Computed values

Crystal  Symmetry  Case  Functional  Remark  Result
zincblende SiC  -  Cu_C defect, net charge +3, off-centre Cu in the optimised geometry, akin to an interstitial with an adjacent vacancy, scattering by mobile carriers omitted  r²SCAN + T-matrix and Boltzmann transport  this method missed its lab check on dopants that give free carriers; the defect's scattering is probably a little low; may not be converged in the phonon mesh  κph (T = 300 K, n_def = 1 × 10¹⁷ cm⁻³) 501 W/(m K); lattice thermal conductivity at room temperature for a defect concentration of 1 × 10¹⁸ cm⁻³ 472 W/(m K); lattice thermal conductivity at room temperature for a defect concentration of 1 × 10¹⁹ cm⁻³ 353 W/(m K); κ_latt(300 K) at a defect concentration of 1×10²⁰ cm⁻³ 179 W/(m K)
organosilicate glass (SiCOH) with 25% of its bridges as Si-CH2-Si (Si32C16O48H32 model)  -  reaction Si-O + HF → Si-F + H-O of one molecule with one Si-O bond, attack at the Si of one SiO3C1 unit, 1.63 Å bond picked for low saddle-point energy, leaving O shared by 2 Si with a bridging angle of 138°  PBE0-D3(BJ) on r²SCAN+rVV10 geometries  the glass is a bond-switching model  calculated gamma-point energy gap of the simulation cell before exposure to the molecule 7.13 eV; calculated band gap Eg of the simulation cell (Γ point, pre-reactive complex) 7.14 eV; calculated Eg(Γ) of the product cell 7.12 eV
gaseous Ni(HCOO)Cp  -  -  PBE0-D3(BJ)//ωB97X-D3(BJ)  the singlet is spin-contaminated, so the true gap may be twice this  singlet–triplet splitting E(S) − E(T) 28.2 kJ mol⁻¹
adsorbed Ir cluster of 2 atoms on alpha-cristobalite SiO2 (101) having 4.9 Si-CH3 terminations per nm²  -  prior to any reaction with the substrate  DFT-PBEsol  the same calculation in r2SCAN+rVV10 missed its lab check; rests on an intact structure that is metastable against reacting with the surface; the flat form isn't level  energy of the heaped or upright form less the flat-lying form -0.23 eV
non-crystalline In-Zn oxide of metal composition In:Zn = 5:1  -  O atom (neighbours Zn at 1.99 Å (which has 4 O), In at 2.04 Å (4 O), In at 2.19 Å (6 O), In at 2.35 Å (6 O); 3.23 Å from the defect) at an O vacancy holding one H (charge +1; as H on metal; the missing O was bonded to 3 In and 1 Zn; nearest metals In at 2.0 Å, Zn at 2.5 Å, In at 2.6 Å, In at 2.8 Å and In at 3.0 Å)  LAK ΔSCF on r²SCAN geometries  not checked against measurements; a learned potential made the glass; without the cell's charged background, about 0.2 eV higher per unit of positive charge  O 1s binding energy relative to the average for oxygen in the defect-free film 0.71 eV
vacuum-separated ZrO2 (011) slab containing 8 cation planes and constructed from the non-centrosymmetric orthorhombic structure (space group Pca2_1)  -  polar axis c, with 1 × (O²⁻ added on the positive face and O²⁻ taken off on the negative face) per 38 Å² cell  r²SCAN on r²SCAN+rVV10 geometries  not checked against measurements; it may have no barrier to the lower form; only metastable  vacuum level offset ΔE_vac (positive polar face minus negative polar face) 1.44 eV
(2×1)-reconstructed Ge(100) surface with each dimer atom capped by a single H  -  band of the rock of CH3 bonded to Si (mixed with the antisymmetric Si-C stretch of CH3 bonded to Si; the 3rd highest in wavenumber of 3 such; 3 modes per cell) at the reacting site after the step Ge-H* + SiMe3(NMe2) → Ge-SiMe3* + HNMe2, slab model with a cell area of 1.3 nm²  DFT-PBEsol  not checked against measurements; the product may have lower forms  infrared intensity I⊥ (per cell, field perpendicular to the surface plane) 0.2 km/mol
wurtzite GaN containing 33.3 at.% indium relative to total cations  -  (0001) film, +1% biaxial strain, one Ga32In16N48 SQS, single-domain  DFT-PBEsol  the same calculation in r2SCAN+rVV10 missed its lab check  d33,eff of a clamped film along the film normal 3.56 pm/V
In6Au4K  P-6m2  r²SCAN geometry  DFT-HSE06  -  resistivity–mean free path product for transport along a, constant-λ approximation 21.6 ×10⁻¹⁶ Ω m²; (ρ₀λ)_c, constant mean free path 12.9 ×10⁻¹⁶ Ω m²; ρλ (constant λ, from direction-averaged σ) 17.7 ×10⁻¹⁶ Ω m²
Zn + Sn system (two neutral atoms in free space)  -  lowest-lying electronic state obtained  scalar-relativistic r²SCAN  -  highest occupied orbital eigenvalue εH at 2.2 Å -4.73 eV; highest occupied orbital eigenvalue εH at 2.4 Å -4.57 eV
Mo(110), with half a layer of O in threefold hollows (2×1)  -  Cl atom (bonded to 3 Mo of the surface; one of 2 alike) of reacted TiCl4 (split into Cl2Ti (on Mo and O) and 2 × Cl (on Mo)), coverage 0.89 per nm²  r²SCAN on r²SCAN+rVV10 geometries  other products may be lower  Q_Bader of Cl (ground state) -0.57 e; Bader atomic charge q(Cl) in the core-hole final state, hole charge counted -0.05 e; adsorbate Bader electron gain in the core-hole state (overstates charge transfer) 0.56
P + Mn system (two neutral atoms in free space)  -  lowest electronic state found, relative to the separated-atom limit  scalar-relativistic r²SCAN  not checked against measurements  interatomic potential at 1.8 Å -1.009 eV; interatomic potential at 2 Å -1.962 eV